Calculated properties

Formula; Symmetry; System; Functional; Remark; Substitutional energy [eV]
Mg2ScPd2; P-3m1; Cu substituting for Mg, 1 in 12; LDA; doubtful: it includes the strain energy of another functional's geometry; 1.04
Mg3HgSe4; Pmn21; Bi substituting for Hg, 1 in 4; r2SCAN+D3(BJ)-ATM; -; 1.31